Simulation summary

According to rev-vdW-DF2 on r2SCAN+rVV10 geometries, the reaction Ca-O + NH3 → Ca-NH2 + H-O of one molecule with one Ca-O bond in CaMgSi2O6 in the amorphous state (mean over 3 typical bonds) (remark: barely checked against measurements; a learned potential made the glass; probably about 0.2 eV too low, to judge by coupled cluster on molecules; the search is unsure in glasses with a metal; many such bonds gave no path; at some sites the attacked bond doesn't fully break; at some sites it includes a lasting rearrangement of the glass; at some sites a higher saddle may lie on the way) has a TS energy (relative to the isolated molecule and bare glass) of 1.95 eV.

At the PBE0-D3(BJ) on r2SCAN+rVV10 geometries level, the reaction Mg-O + NH3 → Mg-NH2 + H-O of one molecule with one Mg-O bond in MgSiO3 in the amorphous state (mean over 3 typical bonds) (remark: barely checked against measurements; a learned potential made the glass; probably about 0.2 eV too low, to judge by coupled cluster on molecules; the search is unsure in glasses with a metal; at some sites the attacked bond doesn't fully break; at some sites a higher saddle may lie on the way) shows a TS energy (relative to the isolated molecule and bare glass) of 2.10 eV.